With DFT-HSE06, we obtain for C replacing B in tetragonal Mg₂Rh₅GaB₂ (#127) (1 of 8 replaced) a density of states within about 0.4 eV of the Fermi level of 0.198 states/eV per atom.
With r2SCAN-L, we obtain for orthorhombic Fe₈Pt₄NiPd (#38) (remark: doubtful: it includes the strain energy of another functional's geometry) a formation energy of -0.04 eV/atom.